Ge vacancy with added H near the interface of pseudomorphic Si0.5Ge0.5 on Si(001), distance from interface 1 into the Si<sub>0.5</sub>Ge<sub>0.5</sub>: 3.5 Å
functional: HSE06
remark: one site in one model; a nearby site is lower; a lower state of another sort isn't counted; not checked against measurements
binding energy (positive if bound) relative to interstitial H 8.1 Å into the Si0.5Ge0.5 (Fermi level at the VBM of Si0.5Ge0.5): 1.87 eV